crystal; symmetry; case; functional; shortest Pt–O bond length, q = +4 [Å]; shortest Pt–O bond length, q = +3 [Å]; shortest Pt–O bond length, q = +2 [Å]; shortest Pt–O bond length, q = +1 [Å]; shortest Pt–O bond length, q = 0 [Å]; shortest Pt–Si bond length, q = -2 [Å]
tetragonal ZrSiO₄; No. 141; platinum in an interstitial position; HSE; 1.98; 1.97; 1.96; 2.00; 1.99; 2.21